We ran DFT-r2SCAN on Au6GaAl2 (space group C2/c) and found that its avg. Bader vol. (Au) is 21.9 Å3, its avg. Bader vol. (Ga) is 12.8 Å3 and its avg. Bader vol. (Al) is 6.6 Å3.